DFT results

| Formula | System | Theory | Remark | Result |
|---|---|---|---|---|
| the reaction CHC* → C2* + H* on Al/Sc-terminated Al3Sc(111) | - | rev-vdW-DF2 | not checked against measurements; the surface itself rearranges | energy of reaction with all species adsorbed separately -0.21 eV |
| gas-phase dissociation SeH(SMe)⁻ → Se(SMe) + H⁻ | - | ωB97M-V//ωB97X-D3(BJ) | not checked against measurements | dissociation energy at 0 K 2.62 eV |
| BPSG with an atomic ratio B:P:Si = 3:2:14 (modeled as Si$_{28}$B$_{6}$P$_{4}$O$_{75}$) | reaction Si-O + NH3 → Si-NH2 + H-O of one molecule with one Si-O bond, at one 1.64 Å bond picked as typical, with the attacked Si bonded to 4 O, and the leaving O to 2 Si at an angle of 128° to the bond | PBE0-D3(BJ) on r2SCAN+rVV10 geometries | not checked against measurements; the glass is a bond-switching model; other bonds change too | relative energy ΔE of the reactant complex (free gas + empty glass = 0) -0.98 eV |
| Σ5 (210)[001] symmetric tilt grain boundary in C11b WSi2 | - | LAK + Landauer transport | the same calculation in r2SCAN missed its lab check on pure metals' clean boundaries; sensitive to the cell, as the crystal has few channels | RA product 8.34 fΩ m²; average reflection probability R 51.8 %; area-normalised Landauer conductance, G/A 0.06211 ×10¹⁵ S/m² |
| the reaction CH3OH* → CH3* + OH* on Si-terminated hexagonal MoSi2(10-11) | - | rev-vdW-DF2 | this method missed its lab check; a structure isn't fully relaxed | reaction barrier measured from the adsorbed reactant 0.94 eV; saddle-point energy with respect to the gaseous reactant 0.31 eV |
| amorphous In-Zn oxide (In:Zn = 1:1) | O atom (bonded to 4 In; 3.83 Å from the defect) at an O vacancy (charge 0; the missing O was bonded to 3 In and 1 Zn; nearest metals Zn at 1.9 Å, In at 2.1 Å, In at 2.2 Å, In at 2.7 Å and Zn at 3.3 Å) | DFT-r2SCAN | not checked against measurements; a learned potential made the glass; the structure isn't a minimum in HSE06; it may ionize in a larger cell; with the core hole its sign may differ | initial-state oxygen 1s core-electron binding energy minus its mean value in the film without defects -0.11 eV; initial-state ΔBE(O 1s) vs. the same atom without the defect 0.05 eV |
| rutile TiO2 with 1 Mg for Ti and 1 O vacancy in 8 formula units | lowest arrangement found, (110) film clamped to the lattice of MoO2, space group P1, the ideal rutile cell's axes a ≤ b | DFT (LDA) | the same calculation in PBEsol on the r2SCAN+rVV10 structure missed its lab check; for one orientation of the dopants | a-axis high-frequency permittivity ε$_{∞}$ 5.66; ε$_{∞}$ along b 5.64; ε$_{∞}$ along c 6.73 |
| one calcium atom on free-standing monolayer 1H-WSe$_{2}$ with one tungsten vacancy | where it lands from below | r2SCAN+rVV10 | this method missed its lab check | out-of-plane position relative to the sheet centre plane -3.22 angstrom |
| the transition state of the gas-phase reaction CH3C(O)OH + Si(NH2)4 → NH3 + Si(NH2)3(OC(O)(CH3)) | singlet path; second reactant: a molecular model of an amino group; surface modeled: silicon nitride | ωB97X-D3(BJ) | - | length of the forming Si–O bond 2.47 angstrom; forming-bond Si-O Mayer BO 0.21 |
| AlEt3 adsorbed on fluorinated monoclinic ZrO2(-111), with 18.0 F per nm² | coverage 0.75 per nm², intact | ωB97M-V//r2SCAN+rVV10 | not checked against measurements; partly dissociated, with a bond stretched by over 18%; counts from the monomer, though the vapour can be largely dimers; the surface is metastable, as it has a lower form; a bond of the surface opens | E$_{ads}$ (negative for stable adsorption) -1.36 eV |
| reaction [Fe(H$_{2}$O)$_{6}$]³⁺ + C$_{3}$H$_{3}$N$_{2}$⁻ ⇌ [Fe(C$_{3}$H$_{4}$N$_{2}$)(OH)(H$_{2}$O)$_{4}$]²⁺ + H$_{2}$O in aqueous solution | ligand, in any protonation state: pyrazole | r2SCAN-D4/SMD//B3LYP-D4 with no outer waters | the same calculation in ωB97M-V/SMD missed its lab check; the method's mean absolute error on like measurements is 8.8 log units | log K for binding at 25 °C 31.5 |
| the gas-phase reaction Sb(NMe2)3 → SbH(NMe2)2 + MeN=CH2 | - | PBE0-D3(BJ) | not checked against measurements | enthalpy of activation, ΔH‡, at T = 298 K for one step 225.6 kJ/mol; one-step entropy change on activation at 298 K and 1 bar 2 J/(mol K) |